{"formula": "a-SiO₂ (4.1 OH/nm²)", "case": "reaction O-H* + Hf(NMe2)4 → O-Hf(NMe2)3* + HNMe2 (Hf(NMe2)4 = tetrakis(dimethylamido)hafnium) at a full inhibitor layer of acetic acid (bound by AcOH + OH* → C2H3O2* + H2O; 3.4 per nm²), surface cell area 1.45 nm², p = 10 Pa", "xc": "transition-state theory on r²SCAN+rVV10", "remark": "not checked against measurements; from a constrained structure, not a true saddle; one patch of a glass that a learned potential made; the slab has a lower form; with estimated vibrations", "log10 of the forward prefactor in s⁻¹ at 250 °C, with the adsorbed state as the initial state": 13.1, "base-10 logarithm of the unimolecular rate constant from the adsorbed state in s⁻¹ at 250 °C": 2.4}
{"formula": "amorphous Si3N4 with 4.3 NH2 and 4.3 NH per nm²", "case": "reaction [C2H2N3]* + MoO2Cl2 → Cl* + [C2H2N3]MoO2Cl at a full inhibitor layer of 1,2,4-triazole (bound by triazole + NH2* → C2H2N3* + NH3; 3.4 per nm²), 1.16 nm² cell, gas at 10 Pa", "xc": "transition-state theory on r²SCAN+rVV10", "remark": "not checked against measurements; an unconfirmed saddle; its edge-sharing tetrahedra may be unusually reactive; one patch of a glass that a learned potential made; the slab has a lower form; with estimated vibrations", "log10 of the forward prefactor in s⁻¹ at 400 °C, with the adsorbed state as the initial state": 13.2, "base-10 logarithm of the unimolecular rate constant from the adsorbed state in s⁻¹ at 400 °C": -1.0}
{"formula": "bare Ru(0001) surface", "case": "reaction [C2H5S]* + Ru(tmm)(CO)3 → [C2H5S]Ru(tmm)(CO)2* + CO (Ru(tmm)(CO)3 = tricarbonyl(trimethylenemethane)ruthenium) at a full inhibitor layer of ethanethiol (bound by EtSH → C2H5S* + ½ H2; 6.3 per nm²), surface cell area 1.57 nm², p = 10 Pa", "xc": "transition-state theory on r²SCAN+rVV10", "remark": "not checked against measurements; from a constrained structure, not a true saddle; with estimated vibrations", "log10 of the forward prefactor in s⁻¹ at 250 °C, with the adsorbed state as the initial state": 12.5, "base-10 logarithm of the unimolecular rate constant from the adsorbed state in s⁻¹ at 250 °C": -37.3}
{"formula": "bare TiN(100)", "case": "reaction [C5H7O2]* + Ru(tmm)(CO)3 → [C5H7O2]Ru(tmm)(CO)2* + CO (Ru(tmm)(CO)3 = tricarbonyl(trimethylenemethane)ruthenium) at a full inhibitor layer of acetylacetone (enol) (bound by Hacac → C5H7O2* + ½ H2; 3.4 per nm²), 1.78 nm² cell, gas at 10 Pa", "xc": "transition-state theory on r²SCAN+rVV10", "remark": "not checked against measurements; from a constrained structure, not a true saddle; its electronic state is in doubt; with estimated vibrations", "log10 of the forward prefactor in s⁻¹ at 250 °C, with the adsorbed state as the initial state": 11.3, "base-10 logarithm of the unimolecular rate constant from the adsorbed state in s⁻¹ at 250 °C": -37.5}
{"formula": "bare W(110) surface", "case": "reaction HfCp2Cl2 → C10H9Cl2Hf* + H* (by C-H scission; HfCp2Cl2 = dichlorobis(cyclopentadienyl)hafnium) at a full inhibitor layer of acetic acid (bound by AcOH → C2H3O2* + ½ H2; 7.4 per nm²), surface cell area 1.48 nm², p = 10 Pa", "xc": "transition-state theory on r²SCAN+rVV10", "remark": "not checked against measurements; from a constrained structure, not a true saddle; the inhibitors move aside, over an unknown barrier; with estimated vibrations", "log10 of the forward prefactor in s⁻¹ at 250 °C, with the adsorbed state as the initial state": 12.0, "base-10 logarithm of the unimolecular rate constant from the adsorbed state in s⁻¹ at 250 °C": -46.4}
{"formula": "bare Cu(111) surface", "case": "reaction [C6H4N3]* + Hf(NMe2)4 → NMe2* + [C6H4N3]Hf(NMe2)3* (Hf(NMe2)4 = tetrakis(dimethylamido)hafnium) at a full inhibitor layer of benzotriazole (bound by benzotriazole → C6H4N3* + ½ H2; 4.7 per nm²), surface cell area 1.48 nm², p = 10 Pa", "xc": "transition-state theory on r²SCAN+rVV10", "remark": "not checked against measurements; a structure isn't fully relaxed; from a constrained structure, not a true saddle; with estimated vibrations", "log10 of the forward prefactor in s⁻¹ at 250 °C, with the adsorbed state as the initial state": 9.9, "base-10 logarithm of the unimolecular rate constant from the adsorbed state in s⁻¹ at 250 °C": -40.4}
{"formula": "a-Al₂O₃ (7.2 OH/nm²)", "case": "reaction Mo(CO)6 → Mo(CO)5* + CO at a full inhibitor layer of HCOOH (bound by HCOOH + OH* → CHO2* + H2O; 4.5 per nm²), surface cell area 1.11 nm², p = 10 Pa", "xc": "transition-state theory on r²SCAN+rVV10", "remark": "not checked against measurements; from a constrained structure, not a true saddle; one patch of a glass that a learned potential made; the slab has a lower form; with estimated vibrations", "log10 of the forward prefactor in s⁻¹ at 250 °C, with the adsorbed state as the initial state": 12.7, "base-10 logarithm of the unimolecular rate constant from the adsorbed state in s⁻¹ at 250 °C": -10.0}